First-principles data

crystal & system & functional & remark & IR intensity per cell with the field normal to the surface [km/mol] \\
\hline
α-cristobalite SiO2(101) with 4.9 single silanols per nm² & band of the Si-O stretch of OH bonded to Si (mixed with the bend of OH bonded to Si; motion of the slab's own bonds; the lower in wavenumber of 2 such; 3 modes per cell) at the reacting site before the step O-H* + Hf(MeCp)2Me(OMe) → O-Hf(MeCp)2Me* + MeOH, 1.6 nm² cell & r²SCAN+rVV10 & not checked against measurements & 350 \\
otherwise H-covered Si(110) & band of the umbrella of GeH3 bonded to Si (mixed with the umbrella of GeH3 bonded to Ge; one mode per cell) at the reacting site after the step Ge2H6(g) → GeH3* + GeH3* (at two bonded surface atoms (bare Si and bare Ge)), 1.3 nm² cell & DFT-PBEsol & not checked against measurements; the product may have lower forms & 97 \\